First-principles data

With PET-OMAD-S (machine-learned potential), we obtain for AuBaScTe3 (P21/m) a volume of 29.7 Å3/atom.